Calculated properties

r2SCAN meta-GGA run on tetragonal TiO2 (space group I41/amd), anatase structure, uniaxial tension along [001], all other stress components relaxed finished: volume change (at 1% tensile strain) = 0.4 %, volume change (at 2.5% tensile strain) = 1.0 %, volume change (at 5% tensile strain) = 1.9 %, volume change (at 7.5% tensile strain) = 2.7 %, volume change (at 10% tensile strain) = 3.5 %, volume change (at 12.5% tensile strain) = 4.3 %
r2SCAN meta-GGA run on tetragonal In (space group I4/mmm), bct structure, shear on the (011) plane in the [1-11] direction, remaining stresses relaxed to zero (remark: in r2SCAN the structure is unstable, or nearly so, even before it's strained) finished: volume change (at 7.9% shear strain) = 0.4 %, volume change (at 8.8% shear strain) = 0.5 %, volume change (at 10.5% shear strain) = 0.8 %